monoclinic HfO2 in P21/c, Al on Hf's site next to a vacancy of O by HSE06 (remark: the host may rearrange around Al_Hf(+1)) → association energy (isolated defects minus complex) for Fermi level at the host's own trapped hole's level 0.58 eV